Calculated properties

crystal	system	method	remark	minimum Ag–O interatomic distance in charge state +4 [Å]
rhombohedral yttrium oxyfluoride	silver interstitial	r2SCAN meta-GGA	this charge state isn't settled	2.07